DFT results

| Crystal | Space group | Case | Functional | Remark | Result |
|---|---|---|---|---|---|
| gallium selenide | - | neutral v_Ga center in a sheet, with -0.8% equibiaxial in-plane strain applied to a 36-atom cell | DFT (LDA) | doubtful: the moment doesn't fit the electron count, so bands are partly filled on this k-mesh | computed largest energy gap near the Fermi level 1.154 eV; computed occupied-unoccupied gap 0.000 eV |
| manganese(II) iodide | P-3m1, No. 164 | 2D form, 3 layers thick | HSEsol | not the ground state | highest spin magnetic moment among all atomic sites 4.518 μ_B |